First-principles data

We ran ωB97M(2) with measured sublimation enthalpies on the reaction Ru(hfac)2(CO)2(g) + 3/2 CH3OH(g) → Ru(s) + 4 CF3CHO(g) + C2H4(g) + 7/2 CO(g) (hfac: hexafluoroacetylacetonate) (remark: the same calculation in ωB97M-V missed its lab check) and found that its reaction enthalpy at 298 K is 4.73 eV.
We ran ωB97M-V with measured sublimation enthalpies and rev-vdW-DF2's formation energy of the solid on the reaction TiCpCl3(g) + SiCl4(g) + 4 H2(g) → TiSi(s) + CpH(g) + 7 HCl(g) (remark: this method missed its lab check) and found that its reaction enthalpy at 298 K is 5.43 eV.
We ran ωB97M-V with measured sublimation enthalpies on the reaction of WCl5(g) with 5/3 (CH3)2NNH2(g) to form W(s), 5/3 CH3NCH2(g), 5/6 N2(g) and 5 HCl(g) (remark: this method missed its lab check) and found that its reaction enthalpy at 298 K is -0.02 eV.